* YAgTe2 (P-421m): HSE calculated energy gap 1.45 eV
* Ba2MgAu (P4/mmm): r²SCAN Ba-site Vzz 0.07 ×10²¹ V/m², Ba quadrupolar asymmetry parameter ηQ 0.00, Ba NQCC (absolute value) 0.391 MHz, frequency of the uppermost Ba NQR line 0.196 MHz, Mg-site Vzz -0.03 ×10²¹ V/m²
* CdHfBr6 (P-31c): r2SCAN+rVV10 shifted to the HSE06 gap refractive index in the long-wavelength limit 2.03, electronic part of the relative permittivity (εel) 4.10, refractive index at 589 nm 2.10, double refraction at long wavelengths 0.033, optical anisotropy Δn (589 nm) 0.042, constringence 18
* TiPt12Zn3 (P4/mmm): r²SCAN C_abs/V of a small sphere in water (400–700 nm) 11 μm²/μm³, C_abs/V of a small sphere in water (700–1350 nm) 3.7 μm²/μm³